formula, space group, case, method, specific surface energy [J m-2]
UCu2Ge2, I4/mmm, "(100) surface, 4.0 Å film", DFT-PBEsol, 1.65